Calculated properties

Bi$_3$TeO$_7$ (C222$_1$); r2SCAN; electrons per atom (filled shells, Bi 6s) 1.8; band centre from the Fermi level (filled shells, Bi 6s) -9.65 eV; electrons per atom (filled shells, Bi 6p) 1.3; band centre from the Fermi level (filled shells, Bi 6p) -5.07 eV; electrons per atom (filled shells, Te 5s) 1.2; band centre from the Fermi level (filled shells, Te 5s) -9.73 eV
ZrZnIn (P63/mmc); r2SCAN; electrons per atom (filled shells, In 5p) 2.9; band centre from the Fermi level (filled shells, In 5p) -2.87 eV
trogtalite (cobalt diselenide); r2SCAN; electrons per atom (filled shells, Co 3d) 7.8; band centre from the Fermi level (filled shells, Co 3d) -2.02 eV; electrons per atom (filled shells, Se 4p) 4.3; band centre from the Fermi level (filled shells, Se 4p) -4.59 eV
LiEuP$_3$O$_9$ (P-1); r2SCAN; electrons per atom (filled shells, O 2p) 4.6; band centre from the valence band top (filled shells, O 2p) -7.80 eV
Y2CuInSe4 (Cmcm); r2SCAN+rVV10; electrons per atom (filled shells, Se 4p) 4.7; band centre from the valence band top (filled shells, Se 4p) -3.31 eV
Nb$_2$Co$_3$Ir (P6$_3$/mmc); r2SCAN; electrons per atom (filled shells, Nb 4d) 4.3; band centre from the Fermi level (filled shells, Nb 4d) -2.54 eV; electrons per atom (filled shells, Co 3d) 7.7; band centre from the Fermi level (filled shells, Co 3d) -2.67 eV; electrons per atom (filled shells, Ir 5d) 7.9; band centre from the Fermi level (filled shells, Ir 5d) -3.92 eV
La$_2$Ni$_3$PdSi$_4$ (P-4m2); r2SCAN; electrons per atom (filled shells, La 5d) 2.4; band centre from the Fermi level (filled shells, La 5d) -2.84 eV; electrons per atom (filled shells, La 4f) 0.2; band centre from the Fermi level (filled shells, La 4f) -2.05 eV; electrons per atom (filled shells, Ni 3d) 8.8; band centre from the Fermi level (filled shells, Ni 3d) -2.15 eV
WCrSi$_4$ (P4/mmm); r2SCAN; electrons per atom (filled shells, W 5d) 5.5; band centre from the Fermi level (filled shells, W 5d) -3.42 eV; electrons per atom (filled shells, Cr 3d) 5.6; band centre from the Fermi level (filled shells, Cr 3d) -2.30 eV; electrons per atom (filled shells, Si 3p) 2.7; band centre from the Fermi level (filled shells, Si 3p) -5.20 eV
SrY$_2$PdO$_6$ (P2$_1$/c); r2SCAN; electrons per atom (filled shells, Y 4d) 1.2; band centre from the valence band top (filled shells, Y 4d) -2.69 eV; electrons per atom (filled shells, Pd 4d) 7.9; band centre from the valence band top (filled shells, Pd 4d) -3.36 eV; electrons per atom (filled shells, O 2p) 5.0; band centre from the valence band top (filled shells, O 2p) -2.19 eV
CaLa$_2$InN (P4/mmm); r2SCAN+rVV10; electrons per atom (filled shells, In 5p) 2.7; band centre from the Fermi level (filled shells, In 5p) -0.88 eV; electrons per atom (filled shells, N 2p) 4.2; band centre from the Fermi level (filled shells, N 2p) -2.76 eV
ZnCrSnSe$_4$ (Imma); r2SCAN; electrons per atom (filled shells, Sn 5p) 1.9; electrons per atom (filled shells, Se 4p) 4.7; band centre from the Fermi level (filled shells, Se 4p) -3.74 eV
ordered Ge$_{0.1875}$Si$_{0.8125}$ (P1); r2SCAN; electrons per atom (filled shells, Ge 4s) 1.3; band centre from the valence band top (filled shells, Ge 4s) -9.29 eV; electrons per atom (filled shells, Ge 4p) 2.8; band centre from the valence band top (filled shells, Ge 4p) -3.56 eV; electrons per atom (filled shells, Si 3p) 2.8; band centre from the valence band top (filled shells, Si 3p) -3.74 eV
EuReN$_3$ (C2/c); r2SCAN; electrons per atom (filled shells, Eu 5d) 1.1; band centre from the valence band top (filled shells, Eu 5d) -4.46 eV; electrons per atom (filled shells, Eu 4f) 6.7; band centre from the valence band top (filled shells, Eu 4f) -0.28 eV; electrons per atom (filled shells, Re 5d) 4.3; band centre from the valence band top (filled shells, Re 5d) -6.07 eV
Nb2FeSi3 (P63/mmc); r2SCAN; electrons per atom (filled shells, Nb 4d) 4.5; band centre from the Fermi level (filled shells, Nb 4d) -2.83 eV; electrons per atom (filled shells, Fe 3d) 7.1; band centre from the Fermi level (filled shells, Fe 3d) -2.01 eV; electrons per atom (filled shells, Si 3p) 2.8; band centre from the Fermi level (filled shells, Si 3p) -5.25 eV
C$_{20}$H$_{10}$Cl$_2$N$_2$O$_2$ (dichloroquinacridone) (P-1); r2SCAN+rVV10; electrons per atom (filled shells, N 2p) 3.5; band centre from the valence band top (filled shells, N 2p) -6.64 eV; electrons per atom (filled shells, Cl 3p) 5.1; band centre from the valence band top (filled shells, Cl 3p) -3.84 eV
Cu$_2$Zn$_3$Al (Fddd); r2SCAN; electrons per atom (filled shells, Cu 3d) 9.8; band centre from the Fermi level (filled shells, Cu 3d) -3.88 eV; electrons per atom (filled shells, Zn 3d) 10; band centre from the Fermi level (filled shells, Zn 3d) -8.24 eV; electrons per atom (filled shells, Al 3p) 3.3; band centre from the Fermi level (filled shells, Al 3p) -4.41 eV